Simulation summary

According to HISS, V_O near the amorphous-Al2O3/SnO(001) interface (2.8 Å from the interface 2 plane, in SnO, coordinated to 4 Sn) (remark: one site in one model; shallow levels aren't counted) has a stable charge with the Fermi level at the VBM of SnO of 1 e and a stable charge with the Fermi level at the CBM of SnO of 0.00 e.